Computed values

compound	space group	system	theory	remark	calculated minimum vertical band gap [eV]
orthorhombic SeO2	Pmc21	uniaxially strained by +1% along [010]	rVV10	doubtful: it relaxed to a cell whose proportions differ from the given one's by over 8%	3.507